r²SCAN predicts that the asymmetric 26.5° grain boundary (7 -12 4)/(-13 -6 2) (Σ19) in fluorite CoSi2 has an interface excess volume per area of 0.16 angstrom, a minimum Si-Si distance of 2.30 angstrom, a smallest distance between an silicon atom and any cobalt atom of 2.16 angstrom and a minimum Co-Co distance of 2.48 angstrom.
r²SCAN gives the asymmetric 33.6° grain boundary (-2 -13 5)/(-3 -3 2) (Σ33) in CsCl-type OsAl an interface excess volume per area of 0.34 angstrom, a minimum Al-Al distance of 2.58 angstrom, a smallest distance between an aluminum atom and any osmium atom of 2.39 angstrom and a minimum Os-Os distance of 2.45 angstrom.
r²SCAN predicts that the Si-rich antiphase boundary on (0 0 1) with displacement vector 1/3[0 0 1] in C11b MoSi2 has an excess volume per area (against the perfect crystal with as many atoms) of -0.23 Å, a minimum Si-Si distance of 2.42 angstrom, a smallest distance between an silicon atom and any molybdenum atom of 2.55 angstrom and a minimum Mo-Mo distance of 3.20 angstrom.
r²SCAN predicts that the asymmetric 22.6° grain boundary (13 -11 3)/(7 13 -9) (Σ13) in fcc Rh has an interface excess volume per area of 0.28 angstrom and a minimum Rh-Rh distance of 2.39 angstrom.